First-principles data

Compound & Space group & System & Method & Work function [eV] \\
\hline
NdAu3Al7 & R-3c & (01-12) surface, ending in Au over Al & DFT-r2SCAN & 3.97 \\
half-Heusler YbPdBi(110) surface & - & top layer YbPdBi, then YbPdBi & r2SCAN+rVV10 & 3.92 \\